First-principles data

| Crystal | Case | Theory | Remark | Adsorption energy difference from the bare surface (positive if weaker) [eV] |
|---|---|---|---|---|
| N2 adsorbed on Ru(0001) precovered with 1.3 dmbd per nm² | 1.59 nm² cell, dmbd: 2,3-dimethylbutadiene | RPBE//rev-vdW-DF2 | the same calculation in rev-vdW-DF2 missed its lab check on clean surfaces; the clean surface's cell may differ in width | 0.04 |